[r²SCAN + T-matrix and Boltzmann transport] 3C-SiC (F-43m), Cr on C's site, charge +2, 2 unpaired electrons, Cr relaxed off the site, like an interstitial beside a vacancy, no free-carrier scattering (remark: this method missed its lab check on dopants that give free carriers; the defect's scattering is probably a little low; leaves out scattering by the defect's spin or reorientation; may not be converged in the phonon mesh; rough, as a distortion around the defect is nearly unstable; the force constants are rough): defect concentration for a 10% reduction in lattice thermal conductivity at 300 K = 1.7e+18 per cm³, defect concentration for a 50% reduction in lattice thermal conductivity at 300 K = 2.5e+19 per cm³